Simulation summary

With DFT-r2SCAN, we obtain for DyFe5B2 in Immm (remark: 4f moments left out) a total magnetic moment per atom of 1.32 μB per atom. With DFT-r2SCAN, we obtain for a KNaSmNbO5(101) slab in P4/nmm a surface energy per unit area of 0.65 J/m². Calculations on Ba4LaO5 in I4 with DFT-r2SCAN yield a shear modulus G of 39 GPa and a modulus of elasticity in tension of 99 GPa. Calculations on a (130)-oriented surface of BiMg2O2(AsO4) in Cmcm with r²SCAN+rVV10 yield an ionization energy of 5.69 eV. Calculations on Ni3ZnSi2 in P1 with DFT-r2SCAN yield a total magnetic moment per atom of 0.00 μB per atom. With DFT-r2SCAN, we obtain for an YAl7N8(023) slab in Cm a surface energy per unit area of 1.84 J/m². With DFT-r2SCAN, we obtain for an InRuO4(10-1) slab in P2_1/c a surface energy per unit area of 1.26 J/m². Calculations on IrZn3 in Pm-3m with DFT-r2SCAN yield an incompressibility of 166 GPa. With DFT-r2SCAN, we obtain for KPd2Sb in Pnma a theoretical density of 6.73 g/cc, an energy relative to the most stable decomposition products of 77 meV per atom, a cohesion energy of 3.31 eV per atom and a N(EF) of 0.41 per eV per atom. With r²SCAN+rVV10, we obtain for chalcopyrite copper indium disulfide in I-42d a relative area of the {001} form in the equilibrium morphology of 0.4 %. Calculations on Fe5Al3B2 in P4/mbm with DFT-r2SCAN yield a site magnetic moment (max.) of 1.86 μB, a spontaneous magnetization of 0.00 T and a magnitude of the spin polarization at the Fermi level of 0.00 %. With r²SCAN+D4, we obtain for an YInSe3(0001) slab in R3m (remark: may be polar) a surface energy per unit area of 0.23 J/m². With r²SCAN+rVV10, we obtain for AgGa32SiBi16P15 in P2 (spin-unpolarized) a formation energy per atom of -0.16 eV per atom. Calculations on the neutral Vac_Ag defect in AgCd2AlTe4 in I-42m (Ag-rich limit) with r²SCAN+rVV10 yield an energy of formation of 0.77 eV. With DFT-r2SCAN, we obtain for an AcIr2Zn4(111) slab in P4_2/mnm a surface energy per unit area of 1.23 J/m². Calculations on K2CeMnO4 in P2/m with r²SCAN+U yield a cell volume per atom of 15.5 Å3/atom.